{"compound": "BaGe", "space_group": "Cmcm", "method": "r2SCAN+rVV10", "G-modulus [GPa]": 20, "Young modulus [GPa]": 50}
{"compound": "Ca3EuCl4F4", "space_group": "P4mm", "method": "DFT (r2SCAN)", "G-modulus [GPa]": 29, "Young modulus [GPa]": 75}
{"compound": "O12Pb3Y4", "space_group": "P-1", "method": "DFT (r2SCAN)", "G-modulus [GPa]": 65, "Young modulus [GPa]": 169}
{"compound": "GaO3Sc", "space_group": "R3c", "method": "DFT (r2SCAN)", "G-modulus [GPa]": 83, "Young modulus [GPa]": 219}
{"compound": "AgAlS2", "space_group": "Pna21", "method": "r2SCAN+rVV10", "G-modulus [GPa]": 20, "Young modulus [GPa]": 55}
{"compound": "Li2Pd2Cu", "space_group": "I4/mmm", "method": "DFT (r2SCAN)", "G-modulus [GPa]": 31, "Young modulus [GPa]": 81}
{"compound": "CsHf2O12V3", "space_group": "P213", "method": "DFT (r2SCAN)", "G-modulus [GPa]": 40, "Young modulus [GPa]": 100}
{"compound": "Th7Co4Ge2Si7", "space_group": "Cmmm", "method": "DFT (r2SCAN)", "G-modulus [GPa]": 53, "Young modulus [GPa]": 136}
{"compound": "Ag2Al2STe3", "space_group": "C2", "method": "r2SCAN+rVV10", "G-modulus [GPa]": 17, "Young modulus [GPa]": 46}
{"compound": "Ag7MgAl7TcF32", "space_group": "P1", "method": "DFT (r2SCAN)", "G-modulus [GPa]": 34, "Young modulus [GPa]": 87}
{"compound": "AuIrMn2", "space_group": "P4/nmm", "method": "DFT (r2SCAN)", "G-modulus [GPa]": 70, "Young modulus [GPa]": 182}
{"compound": "S3Zr", "space_group": "P21/m", "method": "r2SCAN+rVV10", "G-modulus [GPa]": 26, "Young modulus [GPa]": 65}